Calculations on substitutional Si on the Ga site adjacent to a missing Zn atom in InGaZnO4 (IGZO) (P2/m, No. 10) (Ga and Zn ordered in rows, charge 0, spin 1/2, about C1 symmetry, nucleus: Ga with 4 O at 1.83 to 1.88 Å, 2.45 Å from the atom with the most spin) with r2SCAN on HSE06 geometries (remark: this charge is never the stable one) yield a CQ(⁶⁹Ga) of -16.9 MHz and a Voronoi spin population of the atom of -0.005 electrons.
Calculations on substitutional Ni on the Ga site in β-gallium oxide (charge 0, spin 1/2, on the Ga site with 6 O at a mean 2.00 Å, about C1 symmetry, nucleus: Ga with 4 O at 1.81 to 1.87 Å, 3.37 Å from the atom with the most spin) with PBEsol on HSE06 geometries yield a CQ(⁶⁹Ga) of -17.0 MHz and a Voronoi spin population of the atom of 0.005 electrons.
With DD-PBE0 on HSE06 geometries, we obtain for substitutional Mn on the Ga site in wurtzite gallium nitride (charge 0, spin 2, about C3v symmetry, nucleus: Ga with 4 N at 1.94 to 1.95 Å, 4.5 Å from the atom with the most spin, mean of 3 alike) a CQ(⁶⁹Ga) of 1.73 MHz and a Voronoi spin population of the atom of 0.000 electrons.